Computed values

At the r2SCAN+rVV10 level, ZrSe3 monolayer supported on ZrTe2 shows a rigid work of separation of 0.261 J/m², a vertical separation dz at the interface of 3.57 Å, a contact work function of 5.02 eV and a shift of the vacuum level caused by the 2D overlayer of -0.0348 eV.